Calculated properties

TiAl in P4/mmm, L10 structure, in tension along [100], other stresses relaxed
functional: GGA-PBEsol
remark: not checked against measurements; in r2SCAN an instability sets in before the peak
engineering tensile strain at peak stress: 17.5 %